First-principles data

Compound  Symmetry  Case  Theory  Remark  Result
Zn2Co5Mn  #139  (100) face, 10.0 Å thick  SevenNet-l3i5 (machine-learned potential)  -  surface energy 1.38 J/m²
In2CrMnO6  P1  neutral O vacancy (site 1 of 6), 30-atom cell, from the pure elements  optB88-vdW  doubtful: it includes the strain energy of another functional's geometry  defect formation energy 4.47 eV
W2S5O  #12  -  HSE06  doubtful: it relaxed to a cell whose proportions differ from the given one's by over 8%  energy of formation -0.34 eV per atom
BeMgSi2As4  #82  -  r2SCAN  -  elastic constant C44 56.79 GPa; Poisson's ratio (Hill average) 0.254; longitudinal speed of sound in a polycrystal 5.890 km/s; transverse speed of sound in a polycrystal 3.385 km/s; elastic Debye temperature 404.6 K
chromium aluminum carbide  #166  (11-20) face, 5.6 Å thick  LDA  -  net moment 0.85 μB per atom
TaRhCuNi3  R3m  -  MACE-MPA-0 (machine-learned potential)  -  transverse speed of sound in a polycrystal 2.919 km/s; elastic Debye temperature 419.0 K
CaScS2  R-3m  neutral Sc vacancy, 28-atom cell  TASK  -  density of states within about 0.4 eV of the Fermi level 0.345 states/eV per atom
Al2Ga3P2As3  #8  neutral As vacancy (next to 3 Al and 1 Ga), pure-element reservoirs, 30-atom supercell  r2SCAN  -  defect formation energy 4.24 eV
AuPd2Zr  #139  (100) face, 4.0 Å thick  r2SCAN  -  density of states within about 0.2 eV of the Fermi level 1.027 states/eV per atom
Cr2Mn3Ti3  #166  -  r2SCAN  -  volume 12.5 Å³ per atom
CdVI4  #12  -  MACE-MPA-0+D3(BJ) (machine-learned potential)  -  bulk modulus 18 GPa
Sn2Fe4U  #136  -  LDA  doubtful  density of states within about 0.4 eV of the Fermi level 1.339 states/eV per atom; spin polarisation near the Fermi level -38.77 %; largest spin moment on one atom 1.859 μB
In2AlCu3Ag6  #12  -  r2SCAN  -  mean distance from Al to its 12 nearest neighbours 2.801 Å; mean distance from In to its 12 nearest neighbours 2.875 Å
FeK2O6I  #225  neutral He at an interstitial site, pure-element reservoirs, 40-atom supercell  r2SCAN  not the ground state  defect formation energy 1.77 eV
In8P7As  Pmmm  -  r2SCAN  -  lattice constant a 3.893 Å; lattice constant b 7.772 Å; lattice constant c 11.12 Å
Ga4NiRu2La  #166  (10-10) face, 6.0 Å thick  r2SCAN  -  density of states within about 0.2 eV of the Fermi level 0.610 states/eV per atom